## cubic AlN (No. 216), [110], [001] shear strain component = +4.5%
hybrid DFT (HSE06) results
mean NN distance: 1.872 Å
shortest N–neighbor distance in the first coordination shell: 1.872 Å
maximum first-shell bond length around nitrogen: 1.910 Å

## Cs2MgCdAg2S4 (No. 21), at the lattice parameters of Cs2MgZnAg2S4
hybrid DFT (HSE06) results
mean NN distance: 2.652 Å
average of the 4 shortest interatomic distances from the Cd site: 2.561 Å

## Sn4SO7 (No. 146), at the lattice parameters of Pb4SO7
DFT (PBEsol) results
mean NN distance: 2.194 Å
average of the 7 shortest interatomic distances from the Sn site: 2.352 Å

## Ni6ZnGe (P-6m2), on the lattice of Ni6ZnSn
DFT (r2SCAN) results
mean NN distance: 2.539 Å
average of the 12 shortest interatomic distances from the Ge site: 2.568 Å

## Mg3GeZn3O7 (R3m), on the lattice of Mg3CdZn3O7
DFT (r2SCAN) results
mean NN distance: 1.988 Å
average of the 4 shortest interatomic distances from the Ge site: 2.201 Å

## Sn2Si4GeC (Pm), +3.38% shear strain between [001] and [010]
DFT (r2SCAN) results
mean NN distance: 2.202 Å
shortest Sn–neighbor distance in the first coordination shell: 2.324 Å
maximum first-shell bond length around tin: 2.734 Å

## BaO (Pm-3m), on the lattice of SrO
DFT (r2SCAN) results
mean NN distance: 2.694 Å
average of the 8 shortest interatomic distances from the Ba site: 2.694 Å

## HfTaNbWC4 (No. 8), -1.5% [001] uniaxial strain, lateral dimensions fixed
DFT (r2SCAN) results
mean NN distance: 2.194 Å
shortest Ta–neighbor distance in the first coordination shell: 2.191 Å
maximum first-shell bond length around tantalum: 2.236 Å

## CoSCl (No. 12), at the lattice parameters of VSCl
rev-vdW-DF2 results
mean NN distance: 2.224 Å
average of the 8 shortest interatomic distances from the Co site: 2.499 Å

## TlSnSbBr6 (P312), on the lattice of TlGeSbBr6
hybrid DFT (HSE06) results
mean NN distance: 2.870 Å
average of the 6 shortest interatomic distances from the Sn site: 2.958 Å

## In4Al2N3As3 (No. 156), at the lattice parameters of In4Ga2N3As3
DFT (r2SCAN) results
mean NN distance: 2.268 Å
average of the 4 shortest interatomic distances from the Al site: 2.342 Å

## Ti2Zr2O (P4/mmm), +1.6% biaxial strain in the (110) plane, other dimensions held
DFT (r2SCAN) results
mean NN distance: 2.357 Å
shortest Zr–neighbor distance in the first coordination shell: 2.279 Å
maximum first-shell bond length around zirconium: 2.279 Å

## La2NiCu (No. 38), [100], [001] shear strain component = +4.5%
DFT (r2SCAN) results
mean NN distance: 2.790 Å
shortest Ni–neighbor distance in the first coordination shell: 2.649 Å
maximum first-shell bond length around nickel: 3.415 Å

## Mg2Ni10As3P (No. 5), +3% biaxial strain parallel to (010), zero out-of-plane strain
DFT (r2SCAN) results
mean NN distance: 2.338 Å
shortest Ni–neighbor distance in the first coordination shell: 2.194 Å
maximum first-shell bond length around nickel: 2.778 Å

## Y2SeH4 (No. 166), at the lattice parameters of La2SeH4
DFT (PBEsol) results
mean NN distance: 2.419 Å
average of the 7 shortest interatomic distances from the Y site: 2.409 Å

## Ir6Al5Si (Cmmm), on the lattice of Co6Al5Si
DFT (PBEsol) results
mean NN distance: 2.418 Å
average of the 14 shortest interatomic distances from the Ir site: 2.594 Å